gallium zinc oxide (amorphous, 1 Ga per 1 Zn), Ga atom (bonded to 5 O; 2.49 Å from the defect) at interstitial H (charge -1; as a hydroxyl; nearest metals Zn at 2.4 Å, Ga at 2.5 Å, Ga at 2.6 Å, Zn at 2.7 Å and Ga at 3.0 Å) by HSE06 on r²SCAN geometries (remark: such values missed their lab check; a learned potential made the glass; metals trap two of the electrons; includes a lasting rearrangement of the glass; the sign means little, as η is near 1) -> quadrupole coupling C_Q of ⁷¹Ga 15.1 MHz
bilayer of GaSe-type Ga2SeTe (Se-Ga-Ga-Te from the bottom) on ZrSe2 in AbC BaaB stacking, site order bottom to top, uppercase = anion, coherently strained layers by rev-vdW-DF2 with spin-orbit coupling (remark: not checked against measurements; rough, as the gap is nearly or fully closed) -> valence band maximum relative to the vacuum above (at Γ) -4.659 eV, share of the valence band maximum on layer 1 from the bottom 0.00 %, share of the valence band maximum on layer 2 from the bottom 100 %, conduction band minimum relative to the vacuum above (at M) -4.754 eV, share of the conduction band minimum on layer 1 from the bottom 99 %, share of the conduction band minimum on layer 2 from the bottom 1 %
antipolar orthorhombic (Pbca) ZrO2 with Ba on 6.25% of the cation sites and compensating vacancies on 3.12% of the O sites, clamped to the polar phase's (001) plane at +2% biaxial strain, in its own lowest orientation, one quasi-random Zr30Ba2O62 cell by PBEsol (remark: not checked against measurements) -> energy relative to the polar Pca21 film -32.8 meV per formula unit
Al diffusion along the Σ7 (111) twist grain boundary in fcc Cu by RPBE (remark: the same calculation in r2SCAN missed its lab check) -> activation energy including any defect formation (along [3-2-1]) 1.24 eV, activation energy including any defect formation (along [14-5]) 1.24 eV, activation energy in the easiest direction minus the bulk's -0.39 eV, activation energy in the easiest direction minus the bulk's, plus the segregation energy -0.44 eV
an N vacancy with added S near the interface of SiO2 on Si3N4, 1.1 Å into the amorphous SiO2 from interface 1 by r2SCAN (remark: one site in one model; the same calculation in HSE06 missed its lab check) -> transition level above valence band of amorphous Si3N4 (+1/-1) 2.00 eV
monoclinic hafnium(IV) oxide, C-on-O substitution neighboring a Mg-on-Hf substitution (C_O–Mg_Hf), charge -1, spin 1/2, on the O site with 3 Hf at a mean 2.08 Å, about C1 symmetry, nucleus: Hf with 6 O at 2.08 to 2.31 Å and 1 C at 2.21 Å, 2.21 Å from the atom with the most spin by HSE06 (remark: this charge is never the stable one) -> net spin on the atom (in its Voronoi cell) 0.016 electrons, net s spin on the atom (in its PAW sphere) 0.001 electrons, net d spin on the atom (in its PAW sphere) 0.010 electrons
1 Li_Mg + 1 F_O in 16-formula-unit rock-salt MgO, zero-stress geometry in I4mm, lowest-energy atomic arrangement found, axes chosen so that apc ≤ bpc ≤ cpc by LDA (remark: the same calculation in PBEsol on the r2SCAN+rVV10 structure missed its lab check) -> optical permittivity along a 3.05, optical permittivity along b 3.05, optical permittivity along c 3.05
aqueous conversion of [Mn(C2H3N3)2(H2O)4]²⁺ (octahedral, sextet, ligand bound by 2 ring N, protonated at ring N ×2) to [Mn(C2H3N3)2(H2O)3]²⁺ (trigonal bipyramidal, sextet, ligand bound by 2 ring N, protonated at ring N ×2), balanced by liquid water; ligand, in any protonation state: 1,2,4-triazole by PBE0-D3(BJ)/SMD//B3LYP-D4 with no outer waters (remark: not checked against measurements) -> standard Gibbs energy change at 25 °C 14.7 kJ/mol